First-principles data

crystal; space group; case; theory; remark; result
Zr4N3; I4/mmm; (100) surface, 9.1 Å film; HSE06; -; mean density of states in a window of roughly ±0.2 eV centred on EF 0.465 states/eV per atom
CrTiSiN(11-20) slab; R3m; slab thickness = 8.7 Å; r2SCAN+rVV10; -; "mean density of states in a window of roughly ±0.2 eV centred on EF 0.490 states/eV per atom; spin polarization near the Fermi level 5.94 %; highest spin moment of any atom 2.842 Bohr magnetons"
YPd₂Sn; -; (110) film, t ≈ 7 Å, outermost Pd atoms replaced with Ni; HSE06; -; mean density of states in a window of roughly ±0.2 eV centred on EF 0.338 states/eV per atom
Y3GaSi3; Imm2; -; HISS; -; mean density of states in a window of roughly ±0.2 eV centred on EF 0.293 states/eV per atom
W₆Ag(10-10) slab; R-3; slab thickness = 3.4 Å; mTASK; -; mean density of states in a window of roughly ±0.2 eV centred on EF 0.789 states/eV per atom
Rh₄Pt₅Zn(101) slab; P4/mmm; slab thickness = 10.8 Å; BEEF-vdW; -; mean density of states in a window of roughly ±0.2 eV centred on EF 1.548 states/eV per atom
CaCu₂Al; R3m; -; rev-vdW-DF2; -; "mean density of states in a window of roughly ±0.2 eV centred on EF 0.493 states/eV per atom; average band velocity magnitude at EF 6.075 10⁵ m/s"
Ag₄SnSe₅; -; (001) film, t ≈ 8 Å, outermost Sn atoms replaced with Zr; PBEsol; doubtful; mean density of states in a window of roughly ±0.2 eV centred on EF 0.538 states/eV per atom
ZrAuGe2; P4/nmm; (101) surface, 14.4 Å film; SOGGA; doubtful; mean density of states in a window of roughly ±0.2 eV centred on EF 0.465 states/eV per atom
Ru2Si; -; (010) film, about 8 Å thick; optB88-vdW; -; mean density of states in a window of roughly ±0.2 eV centred on EF 0.770 states/eV per atom
AgCu₈(10-11) slab; R-3; slab thickness = 3.8 Å; HSE06; -; mean density of states in a window of roughly ±0.2 eV centred on EF 0.241 states/eV per atom
Ti₃Co₂Ga₃(10-10) slab; P-62m; slab thickness = 5.7 Å; LDA; -; mean density of states in a window of roughly ±0.2 eV centred on EF 0.800 states/eV per atom